OsIrSe4 (P2/m, no. 10) by GGA-PBE (remark: doubtful: it includes the strain energy of another functional's geometry) => E_f -0.02 eV atom⁻¹